Au₂CuSn₃ (P6₃22) by DFT (PBEsol) -> ΔE_f -0.15 eV atom⁻¹
Sc5N4 (R-3m) by DFT (PBEsol) -> ΔE_f -1.87 eV atom⁻¹
Mg₂Cd₂SeTe₃ (Pm) by vdW-DF3-opt2 -> ΔE_f -0.68 eV atom⁻¹
Mn₂CoB₂ (Cmmm) by DFT (PBEsol) -> ΔE_f -0.38 eV atom⁻¹
SrMgBiI (R-3m) by r²SCAN+D3(BJ) -> ΔE_f -1.30 eV atom⁻¹
Ta2NiGe (P21/m) by DFT (r2SCAN) -> ΔE_f -0.34 eV atom⁻¹
Fe₃Co₃Ni (R3m) by DFT (PBEsol) -> ΔE_f 0.06 eV atom⁻¹
SnPtS2Te2 (Imm2) by DFT (r2SCAN) -> ΔE_f -0.33 eV atom⁻¹